Formula & Symmetry & Case & Functional & Remark & Result \\
\hline
Cu5Zn2Al & I4/mmm & - & DFT (LDA) & - & N(E) within ~0.2 eV of E$_F$ 0.261 states/eV per atom \\
Al3 Co2 Mn1 & P4/mmm, #123 & - & DFT-HSE06 & - & N(E) within ~0.2 eV of E$_F$ 0.200 states/eV per atom; spin polarization near E$_F$ 3.06 %; largest single-site spin moment (m$_{max}$) 4.200 μ_B \\
Ni4SiGe3 & Pm & +3% biaxial strain in the (010) plane & DFT-r2SCAN & - & N(E) within ~0.2 eV of E$_F$ 0.304 states/eV per atom; ⟨σ$_∥$⟩ (tension positive) 3.432 GPa \\
Pb1 Sb3 & R$\bar{3}$m, #166 & - & DFT-HSE06 & - & N(E) within ~0.2 eV of E$_F$ 0.290 states/eV per atom \\
RuRh8 & I4/mmm & -2% biaxial strain in the (001) plane & DFT-PBEsol & - & N(E) within ~0.2 eV of E$_F$ 1.081 states/eV per atom; strain energy E$_s$ 18.90 meV/atom; ⟨σ$_∥$⟩ (tension positive) -11.26 GPa \\
Cl5 F1 K2 Tc1 & I4mm, #107 & - & r²SCAN+SOC & - & N(E) within ~0.2 eV of E$_F$ 1.165 states/eV per atom \\
Ba1 Cr1 Se3 & Pm$\bar{3}$m, #221 & - & DFT-HSE06 & not the ground state & N(E) within ~0.2 eV of E$_F$ 0.335 states/eV per atom; spin polarization near E$_F$ 10.52 %; largest single-site spin moment (m$_{max}$) 2.942 μ_B \\
Ba2Ag4InSi3 & P-4m2 & - & DFT-PBEsol & - & N(E) within ~0.2 eV of E$_F$ 0.482 states/eV per atom; G$_{Hill}$ 33.08 GPa; isotropic Young's modulus in the Voigt–Reuss–Hill (VRH) scheme 85.77 GPa; single-crystal elastic constant C11 116.7 GPa; single-crystal elastic constant C12 33.64 GPa; single-crystal elastic constant C13 56.61 GPa \\